Computed values

Mo₂S₆Ti (P-31m), cell parameters taken from Hf₂TiS₆
functional: PBEsol+SOC
near-Fermi-level density of states (DOS, window half-width ≈ 0.2 eV): 0.864 states/eV per atom
largest single-site spin moment (m_max): 0.276 μ_B
max. abs. orbital moment on a single atom: 0.005 μ_B

Hf2MnRu3 (R-3m)
functional: PET-OMat-S (machine-learned potential)
volume per atom: 16.0 Å3/atom

PbVO3 (P21/m), spins ferromagnetic
functional: DFT-HSE06
calculated electronic band gap: 2.89 eV

ordered Zr₀.₅Ti₀.₅Si₂ (P-1)
functional: DFT-PBEsol
near-Fermi-level density of states (DOS, window half-width ≈ 0.4 eV): 0.280 states/eV per atom